With HSE06 ΔSCF on r2SCAN+rVV10 geometries, we obtain for an N atom (in C2H7GaNO; bonded to 2 C and Ga, and to Ga of the surface) of the adsorbed product of the step O-Ga(NMe2)2* + H2O → O-Ga(NMe2)(OH)* + HNMe2 (earlier: Ga(NMe2)3 monomer binds at O-H and loses NMe2 as HNMe2) on amorphous InGaZnO₄ with 6.9 OH groups/nm² (adsorbate coverage of 0.86 per nm²) (remark: not checked against measurements; one small patch, and a learned potential made the glass; the surface is metastable, as it has a lower form; the product may have lower forms) a core-level N 1s binding-energy shift (relative to N bonded to 2 C and Ga in gaseous Ga(NMe2)3) of 0.60 eV.
Calculations on a defect pair of a B-on-N antisite defect and a substitutional C impurity at the N site (B_N–C_N) in h-BN (at the measured lattice, charge +3, atom: N with 4 B at 1.54 to 1.58 Å, 1.5 Å from the defect) with PBEsol ΔSCF on r2SCAN geometries (remark: such values missed their lab check) yield a core-level N 1s binding-energy shift (relative to the perfect crystal) of 4.30 eV.
Calculations on Hf on Si's site next to interstitial O in β-Si3N4 (P63/m) (charge -2, atom: N with 2 Si at 1.70 Å and 1 Hf at 2.03 Å, 2.0 Å from the defect) with HSE06 ΔSCF on r2SCAN geometries (remark: such values missed their lab check) yield a core-level N 1s binding-energy shift (relative to the same site in the perfect crystal) of -1.92 eV and a core-level N 1s binding-energy shift (relative to the mean over N's sites in the perfect crystal) of -1.82 eV.
Calculations on an N atom (bonded to O and Co, and to Ir of the surface) of intact adsorbed Co(CO)3(NO) on Ir(111), with a quarter layer of O in fcc hollows (2×2) (coverage 0.98 per nm²) with PBEsol ΔSCF on r2SCAN+rVV10 geometries (remark: not checked against measurements; partly dissociated, with a bond stretched by over 18%; at best metastable, as a reacted form is lower) yield a core-level N 1s binding-energy shift (relative to N bonded to O and Co in gaseous Co(CO)3(NO), after adding the adsorbate-free surface's work function) of -2.80 eV.
Calculations on an N atom (bonded to 2 C and Mo, and to Al of the surface) of intact adsorbed Mo(NtBu)2(NMe2)2 on amorphous Al₂O₃ with 7.2 OH groups/nm² (adsorbate coverage of 0.45 per nm²) with PBEsol ΔSCF on r2SCAN+rVV10 geometries (remark: not checked against measurements; one small patch, and a learned potential made the glass; the surface is metastable, as it has a lower form; at best metastable, as a reacted form is lower; a bond of the surface opens) yield a core-level N 1s binding-energy shift (relative to N bonded to 2 C and Mo in gaseous Mo(NtBu)2(NMe2)2) of 0.88 eV.
With r2SCAN ΔSCF, we obtain for B on Ga's site next to interstitial Be in wurtzite GaN (P63mc) (charge +2, atom: N with 1 B at 1.55 Å, 1 Be at 1.86 Å and 3 Ga at 2.07 to 2.22 Å, 1.6 Å from the defect) (remark: such values missed their lab check) a core-level N 1s binding-energy shift (relative to the perfect crystal) of 1.60 eV, an initial-state part of the N 1s shift (relative to the perfect crystal) of 1.62 eV and a final-state (screening) part of the N 1s shift (relative to the perfect crystal) of -0.02 eV.
Calculations on an N atom (in C4H13N2Si; bonded to 2 C and Si) of the adsorbed product of the step SiH(NMe2)3 → SiH(NMe2)2* + NMe2* on p(2×2) asymmetric-dimer reconstruction of clean Ge(100) (adsorbate coverage of 0.78 per nm²) with PBEsol ΔSCF on r2SCAN+rVV10 geometries (remark: not checked against measurements; the product may have lower forms) yield a core-level N 1s binding-energy shift (relative to N bonded to 2 C and Si in gaseous SiH(NMe2)3) of 0.13 eV.
Calculations on an N atom (bonded to 2 C and Hf, and to Hf of the surface) of intact adsorbed Hf(NMe2)4 on aminated monoclinic HfO₂(001) with 3.8 × 10¹⁴ cm⁻² bridging NH₂ and 3.8 × 10¹⁴ cm⁻² bridging OH (adsorbate coverage of 0.95 per nm²) with PBEsol ΔSCF on r2SCAN+rVV10 geometries (remark: not checked against measurements; the surface is metastable, as it has a lower form; at best metastable, as a reacted form is lower) yield a core-level N 1s binding-energy shift (relative to N bonded to 2 C and Hf in gaseous Hf(NMe2)4) of -1.16 eV.
With RPBE ΔSCF on r2SCAN+rVV10 geometries, we obtain for an N atom (bonded to 2 C and Si, and to Si of the surface) of intact adsorbed SiH3(NMe2) on bare CoSi2(111), ending in a Si-Co-Si trilayer (coverage 0.91 per nm²) (remark: not checked against measurements; at best metastable, as a reacted form is lower) a core-level N 1s binding-energy shift (relative to N bonded to 2 C and Si in gaseous SiH3(NMe2), after adding the adsorbate-free surface's work function) of 0.65 eV.
Calculations on an N atom (in C8H26N4Sn; bonded to H, 2 C and Sn; donating an H bond to O; N-C 1.47 Å, N-Sn 2.44 Å) of reacted Sn(NMe2)4 (turned into C8H26N4Sn (with H2 from the slab, on Ge)) on Si0.5Ge0.5(100), with OH on each dimer's Si and H on its Ge, on alternate sides of the row (coverage 0.82 per nm²) with PBEsol ΔSCF on r2SCAN+rVV10 geometries (remark: not checked against measurements; one random arrangement of the alloy; other products may be lower) yield a core-level N 1s binding-energy shift (relative to N bonded to 2 C and Sn in gaseous Sn(NMe2)4) of 0.78 eV.
With PBEsol ΔSCF on r2SCAN+rVV10 geometries, we obtain for an N atom (bonded to 2 C and Hf, and to Si of the surface) of intact adsorbed HfCp(NMe2)3 on amorphous SiO2 with 4.1 F per nm² (coverage 0.69 per nm²) (remark: not checked against measurements; one small patch, and a learned potential made the glass; the surface is metastable, as it has a lower form) a core-level N 1s binding-energy shift (relative to N bonded to 2 C and Hf in gaseous HfCp(NMe2)3, a mean over 3 such atoms) of 2.01 eV.
With r2SCAN ΔSCF on HSE06 geometries, we obtain for an N atom (bonded to 1 Ge at 1.80 Å and 3 Ga at 2.00 to 2.08 Å; bonded to the added Ge; 1.5 Å into the GaN from the interface at the Ga face (0001) of GaN) at a Ga dangling bond (backed by three N) with Ge in place of the Ga (charge +2; 1.3 Å into the GaN from the interface at the Ga face (0001) of GaN) in a stack of GaN(0001) with an overlayer of Al₂SiO₅ (remark: atoms' shifts narrowly missed their lab check; one small model of the interface) a core-level N 1s binding-energy shift (relative to the same atom without the defect) of 1.86 eV.